Calculated properties

We ran DFT (r2SCAN) on monoclinic EuO$_4$P and found that its net magnetic moment is 1.00 μB/atom.